tetragonal CoCu2Pt [I4/mmm] was studied in r²SCAN, where its net spin moment equals 0.6 μ_B/atom.